Cu2SiSe3 (No. 9) by a calculation of effective masses (r2SCAN on HSE06's structure, without spin-orbit coupling) → average hole effective mass 0.73 m₀, electron effective mass for density of states calculations 0.14 m₀, lightest principal electron mass 0.12 m₀, electron effective mass in the heaviest direction 0.18 m₀, CB to CB+1 separation ΔE at the CBM k-point 0.88 eV, hole DOS mass 1.65 m₀